formula & system & functional & remark & result \\
\hline
SiOC(CH3)(CHC(CH3)(O))(a) fragmentation to acac(a) + Si(a) on (111)-oriented rhodium & acac: acetylacetonate & optB88-vdW//rev-vdW-DF2 & the same calculation in rev-vdW-DF2 missed its lab check & barrier height from the adsorbed reactant to the transition state 0.71 eV \\
cyclo[CCCHCHCHCH]* → CCHCHCHCHC* on Ir(111) & - & optB88-vdW//rev-vdW-DF2 & the same calculation in rev-vdW-DF2 missed its lab check & barrier height from the adsorbed reactant to the transition state 1.08 eV \\
reaction Ni(tmeda)Cl2* → Ni(CH3N(CH2)CH2CH2N(CH3)CH3)Cl2* + H* on Al/Ni-terminated NiAl(110) precovered with 6.1 Cl per nm² & 1.64 nm² cell, tmeda: tetramethylethylenediamine & r2SCAN+rVV10//rev-vdW-DF2 & the same calculation in rev-vdW-DF2 missed its lab check on clean surfaces' barriers; the search may have missed a lower arrangement of the layer; the barrier may be too low, as DFT didn't follow the whole path; may be bound too weakly, as this method favours another spin & barrier height from the adsorbed reactant to the transition state 1.24 eV; coverage-induced shift of the transition-state energy from its clean-surface value, both relative to the gas phase -0.10 eV \\
the reaction SiH2Cl2* → SiH2Cl* + Cl* on Si/Ti-terminated C54-TiSi2(131) (axes a < b < c) & - & RPBE//rev-vdW-DF2 & it probably has a faster way to split & barrier height from the adsorbed reactant to the transition state 0.31 eV; Ea,app (from the gas-phase reactant) -0.34 eV \\
CH3C(C)CHC(C)CH3(a) → CH3C(C)CH(a) + CH3CC(a) on oxygen-precovered ruthenium (0001) at 9.8 O nm⁻² & 1.02 nm² cell & r2SCAN+rVV10//rev-vdW-DF2 & the same calculation in rev-vdW-DF2 missed its lab check on clean surfaces' barriers; the barrier may be too high, as the path starts above the reactants' lowest state & barrier height from the adsorbed reactant to the transition state 2.53 eV; activation energy of the reverse reaction from the separately adsorbed products 1.55 eV; coverage-induced shift of the transition-state energy from its clean-surface value, both relative to the gas phase 2.52 eV \\
the reaction Al(CH3)F2* → Al(CH3)F* + F* on Al/Ir-terminated IrAl(110) & - & r2SCAN+rVV10//rev-vdW-DF2 & the same calculation in rev-vdW-DF2 missed its lab check & barrier height from the adsorbed reactant to the transition state 0.80 eV; Ea,app (from the gas-phase reactant) -1.51 eV \\
N2H4* dissociation to 2 NH2* on Mo(110) pre-covered with 7.1 F atoms/nm² & 1.12 nm² cell & rev-vdW-DF2 & this method missed its lab check on clean surfaces' barriers; the layer rearranges into a higher form than its reference, and a lower one may exist & barrier height from the adsorbed reactant to the transition state 0.49 eV; activation energy of the reverse reaction from the separately adsorbed products 2.56 eV; coverage-induced shift of the transition-state energy from its clean-surface value, both relative to the gas phase 0.11 eV \\
reaction AlH3(N(CH3)3)* → AlH2(N(CH3)3)* + H* on Al/Sc-terminated Al3Sc(111) precovered with 6.9 Cl per nm² & 1.16 nm² cell & r2SCAN+rVV10//rev-vdW-DF2 & the same calculation in rev-vdW-DF2 missed its lab check on clean surfaces' barriers; an adsorbed state may be short-lived; it may split as it lands & barrier height from the adsorbed reactant to the transition state 0.29 eV \\
reaction Mo(N(CH3)2)3(NH3)* → Mo(N(CH3)2)3* + NH3* on Mo/N-terminated β-Mo2N(001) & - & optB88-vdW//rev-vdW-DF2 & the same calculation in rev-vdW-DF2 missed its lab check & barrier height from the adsorbed reactant to the transition state 0.62 eV \\
fragmentation of surface-bound RuCl(CO) into RuCl and CO adsorbates on Al-terminated RuAl(100) after preadsorption of 5.6 × 10¹⁴ C atoms/cm² & 1.07 nm² cell & RPBE//rev-vdW-DF2 & the surface itself rearranges; the layer rearranges into a higher form than its reference, and a lower one may exist; the barrier may be too high, as the path starts above the reactants' lowest state; the barrier may be too low, as DFT didn't follow the whole path & barrier height from the adsorbed reactant to the transition state 1.54 eV; activation energy of the reverse reaction from the separately adsorbed products 1.43 eV \\
dissociation of adsorbed SiClF into adsorbed SiF and Cl on the Co/Si-terminated CoSi(100) surface & - & RPBE//rev-vdW-DF2 & the saddle has no imaginary mode on a rigid slab & barrier height from the adsorbed reactant to the transition state 0.36 eV \\
dissociation of adsorbed SiHCl2 into adsorbed SiCl2 and H on Mo/Si-terminated tetragonal MoSi2(110) & - & rev-vdW-DF2 & this method missed its lab check & barrier height from the adsorbed reactant to the transition state 0.41 eV \\
Rh(CH3)Cl2(ads) → RhCl2(ads) + CH3(ads) on mixed-terminated (Al/Rh) RhAl(110) & - & optB88-vdW//rev-vdW-DF2 & the same calculation in rev-vdW-DF2 missed its lab check & barrier height from the adsorbed reactant to the transition state 0.70 eV \\
decomposition CH2NCH* → CH2NC* + H* over Ni-terminated δ-Ni2Si(100), indexed with b < a < c & - & r2SCAN+rVV10//rev-vdW-DF2 & the same calculation in rev-vdW-DF2 missed its lab check & barrier height from the adsorbed reactant to the transition state 0.87 eV \\
dissociation of adsorbed cyclo[C(CCH)CHCHCHCH] into cyclo[C(CCH)CCHCHCH]* and H* on Al/Co-terminated CoAl(110) & - & rev-vdW-DF2 & this method missed its lab check & barrier height from the adsorbed reactant to the transition state 0.67 eV \\
CHCCCHCHC* → CHCHCCCH* + C* on Ni/Si-terminated NiSi(111) & - & rev-vdW-DF2 & this method missed its lab check & barrier height from the adsorbed reactant to the transition state 1.32 eV \\
the reaction Co(CO)* → Co* + CO* on Co/Si-terminated CoSi2(110) & - & rev-vdW-DF2 & this method missed its lab check & barrier height from the adsorbed reactant to the transition state 0.56 eV \\
the reaction Ta(CH3)3(NH3)Cl2* → Ta(CH3)2(NH3)Cl2* + CH3* on N-terminated ε-TaN(10-11) & - & RPBE//rev-vdW-DF2 & the barrier may be far too high, as the path may not begin at the reactant's lowest pose & barrier height from the adsorbed reactant to the transition state 0.58 eV \\
SiI2 transfer from adsorbed cyclo[C(CH2CH3)(SiI2)CHCHCHCH] to the Si-terminated IrSi(011) surface (axes b < a < c) to leave adsorbed EtCp & - & RPBE//rev-vdW-DF2 & a lower path, on which other bonds change too, may exist & barrier height from the adsorbed reactant to the transition state 0.85 eV \\
the reaction Al(CH3)2Cl* → Al(CH3)2* + Cl* on W(110) & - & rev-vdW-DF2 & this method missed its lab check; it probably has a faster way to split & barrier height from the adsorbed reactant to the transition state 0.02 eV; Ea,app (from the gas-phase reactant) -2.06 eV \\
CCHCHCHC_ad → CHCHCHC_ad + Cad step on the Al-terminated γ-TiAl(110) slab & - & RPBE//rev-vdW-DF2 & - & barrier height from the adsorbed reactant to the transition state 1.61 eV \\
dissociation of CH2NH* into CHNH* and H* on the Si-terminated HfSi(210) surface (lattice parameters b < c < a) & - & rev-vdW-DF2 & this method missed its lab check & barrier height from the adsorbed reactant to the transition state 0.67 eV; Ea,app (from the gas-phase reactant) -1.21 eV \\
reaction SiClOC(CH3)(CHC(CH3)(O))* → acac* + SiCl* on Sc/Si-terminated ScSi(010) (axes c < a < b) & acac: acetylacetonate & optB88-vdW//rev-vdW-DF2 & the same calculation in rev-vdW-DF2 missed its lab check; the program warned about an electronic state; the path may rise further; only an estimate, as no saddle converged; further bonds break past the saddle & barrier height from the adsorbed reactant to the transition state 0.00 eV \\
SiH3CH3* → CH3* + SiH3* on Si-terminated tetragonal WSi2(112) & - & RPBE//rev-vdW-DF2 & the reactant is unbound in this method, so this means little & barrier height from the adsorbed reactant to the transition state 1.45 eV \\
the reaction CH3NH* → CH3* + NH* on Si-terminated TaSi2(10-12) & - & RPBE//rev-vdW-DF2 & the surface itself rearranges & barrier height from the adsorbed reactant to the transition state 2.23 eV \\
the reaction CH3CC* → CH2CC* + H* on Cu(111) & - & rev-vdW-DF2 & this method missed its lab check & barrier height from the adsorbed reactant to the transition state 1.39 eV \\
HI* + * → H* + I* on Si-terminated NiSi2(111), with * a surface site & - & RPBE//rev-vdW-DF2 & - & barrier height from the adsorbed reactant to the transition state 0.26 eV; Ea,app (from the gas-phase reactant) 0.33 eV \\
the reaction cyclo[CH2CH2CH2CH2CH2CH2CH2CH]* → cyclo[CH2CH2CH2CH2CH2CH2CHCH]* + H* on Al-terminated θ-CuAl2(001) & - & rev-vdW-DF2 & this method missed its lab check & barrier height from the adsorbed reactant to the transition state 1.05 eV \\
the reaction MoH* → Mo* + H* on Si-terminated Mo5Si3(110) & - & optB88-vdW//rev-vdW-DF2 & the same calculation in rev-vdW-DF2 missed its lab check; the saddle has no imaginary mode on a rigid slab; DFT didn't follow the whole path; the top lies below the separated reactants or products & barrier height from the adsorbed reactant to the transition state 0.02 eV \\
the reaction Al(N(CH3)2)2F* → Al(N(CH3)2)2* + F* on Al-terminated Al3Ti(110) & - & optB88-vdW//rev-vdW-DF2 & the same calculation in rev-vdW-DF2 missed its lab check & barrier height from the adsorbed reactant to the transition state 0.61 eV; Ea,app (from the gas-phase reactant) -2.25 eV \\